1. Ca3TeO6 [P21/c, monoclinic]: diffusion Monte Carlo on cohesion (with LDA's fixed nodes, against r²SCAN) change in cohesive energy on going from DFT to diffusion QMC -0.23 eV/atom
2. Be3P2 [Ia-3]: diffusion Monte Carlo on cohesion (with LDA's fixed nodes, against r²SCAN+rVV10) change in cohesive energy on going from DFT to diffusion QMC -0.41 eV/atom
3. avogadrite (KBF4): diffusion Monte Carlo on cohesion (with LDA's fixed nodes, against r²SCAN) change in cohesive energy on going from DFT to diffusion QMC -0.08 eV/atom
4. Sb2Te2O11 [C2/c, monoclinic]: diffusion Monte Carlo on cohesion (with LDA's fixed nodes, against r²SCAN) change in cohesive energy on going from DFT to diffusion QMC -0.21 eV/atom
5. beta-Mg3As2 [P-3m1]: diffusion Monte Carlo on cohesion (with LDA's fixed nodes, against r²SCAN) change in cohesive energy on going from DFT to diffusion QMC -0.13 eV/atom
6. beta-SeO2: diffusion Monte Carlo on cohesion (with LDA's fixed nodes, against r²SCAN+rVV10) change in cohesive energy on going from DFT to diffusion QMC -0.26 eV/atom
7. MgB7 [Imma, orthorhombic]: diffusion Monte Carlo on cohesion (with LDA's fixed nodes, against r²SCAN) change in cohesive energy on going from DFT to diffusion QMC -0.18 eV/atom
8. Sc2BPS6 [R3, rhombohedral]: diffusion Monte Carlo on cohesion (with LDA's fixed nodes, against r²SCAN+rVV10) change in cohesive energy on going from DFT to diffusion QMC -0.28 eV/atom
9. As2Se2S [P21/m, monoclinic]: diffusion Monte Carlo on cohesion (with LDA's fixed nodes, against r²SCAN+rVV10) change in cohesive energy on going from DFT to diffusion QMC -0.26 eV/atom
10. MgBe2N2 [P-3m1]: diffusion Monte Carlo on cohesion (with LDA's fixed nodes, against r²SCAN+rVV10) change in cohesive energy on going from DFT to diffusion QMC -0.31 eV/atom
11. Na2Zr(PO4)2 [P-3, trigonal]: diffusion Monte Carlo on cohesion (with LDA's fixed nodes, against r²SCAN) change in cohesive energy on going from DFT to diffusion QMC -0.03 eV/atom
12. Na4SrSI4 [Pmmn, orthorhombic]: diffusion Monte Carlo on cohesion (with LDA's fixed nodes, against r²SCAN) change in cohesive energy on going from DFT to diffusion QMC 0.07 eV/atom
13. Be2PN3 [Cmc21]: diffusion Monte Carlo on cohesion (with LDA's fixed nodes, against r²SCAN) change in cohesive energy on going from DFT to diffusion QMC -0.12 eV/atom
14. antiperovskite Ca3SbN: diffusion Monte Carlo on cohesion (with LDA's fixed nodes, against r²SCAN+rVV10) change in cohesive energy on going from DFT to diffusion QMC -0.36 eV/atom
15. Sc2S3 [Immm, orthorhombic]: diffusion Monte Carlo on cohesion (with LDA's fixed nodes, against r²SCAN+rVV10) change in cohesive energy on going from DFT to diffusion QMC -0.32 eV/atom
16. MgBe2P2 [P-3m1, trigonal]: diffusion Monte Carlo on cohesion (with LDA's fixed nodes, against r²SCAN) change in cohesive energy on going from DFT to diffusion QMC -0.24 eV/atom
17. phenacite (Be2SiO4): diffusion Monte Carlo on cohesion (with LDA's fixed nodes, against r²SCAN) change in cohesive energy on going from DFT to diffusion QMC -0.08 eV/atom
18. BPS4 [I222, orthorhombic]: diffusion Monte Carlo on cohesion (with LDA's fixed nodes, against r²SCAN+rVV10) change in cohesive energy on going from DFT to diffusion QMC -0.19 eV/atom
19. tetragonal BaCN2: diffusion Monte Carlo on cohesion (with LDA's fixed nodes, against r²SCAN+rVV10) change in cohesive energy on going from DFT to diffusion QMC -0.14 eV/atom
20. Ca2Y2BeN4 [I4/mmm, tetragonal]: diffusion Monte Carlo on cohesion (with LDA's fixed nodes, against r²SCAN) change in cohesive energy on going from DFT to diffusion QMC -0.12 eV/atom
21. SrCaSi [Pnma, orthorhombic]: diffusion Monte Carlo on cohesion (with LDA's fixed nodes, against r²SCAN+rVV10) change in cohesive energy on going from DFT to diffusion QMC -0.38 eV/atom
22. Be6As3P [P42/nmc, tetragonal]: diffusion Monte Carlo on cohesion (with LDA's fixed nodes, against r²SCAN+rVV10) change in cohesive energy on going from DFT to diffusion QMC -0.43 eV/atom
23. (H3O)F [Pnma, orthorhombic]: diffusion Monte Carlo on cohesion (with LDA's fixed nodes, against r²SCAN+rVV10) change in cohesive energy on going from DFT to diffusion QMC -0.03 eV/atom
24. matlockite-type CaHBr: diffusion Monte Carlo on cohesion (with LDA's fixed nodes, against r²SCAN+rVV10) change in cohesive energy on going from DFT to diffusion QMC -0.12 eV/atom
25. Sr2OIF [Cmme, orthorhombic]: diffusion Monte Carlo on cohesion (with LDA's fixed nodes, against r²SCAN+rVV10) change in cohesive energy on going from DFT to diffusion QMC -0.15 eV/atom
26. B6P [R-3m, rhombohedral]: diffusion Monte Carlo on cohesion (with LDA's fixed nodes, against r²SCAN) change in cohesive energy on going from DFT to diffusion QMC -0.13 eV/atom
27. MgBe2As2 [P-3m1, trigonal]: diffusion Monte Carlo on cohesion (with LDA's fixed nodes, against r²SCAN) change in cohesive energy on going from DFT to diffusion QMC -0.23 eV/atom
28. PbSb2O6-type CaSb2O6: diffusion Monte Carlo on cohesion (with LDA's fixed nodes, against r²SCAN) change in cohesive energy on going from DFT to diffusion QMC 0.10 eV/atom
29. CaAlSiH [P3m1, trigonal]: diffusion Monte Carlo on cohesion (with LDA's fixed nodes, against r²SCAN+rVV10) change in cohesive energy on going from DFT to diffusion QMC -0.30 eV/atom
30. α-TeO2: diffusion Monte Carlo on cohesion (with LDA's fixed nodes, against r²SCAN) change in cohesive energy on going from DFT to diffusion QMC -0.20 eV/atom
31. 3C-SiC: diffusion Monte Carlo on cohesion (with LDA's fixed nodes, against r²SCAN) change in cohesive energy on going from DFT to diffusion QMC 0.04 eV/atom
32. LiCaAs [Pnma, orthorhombic]: diffusion Monte Carlo on cohesion (with LDA's fixed nodes, against r²SCAN+rVV10) change in cohesive energy on going from DFT to diffusion QMC -0.19 eV/atom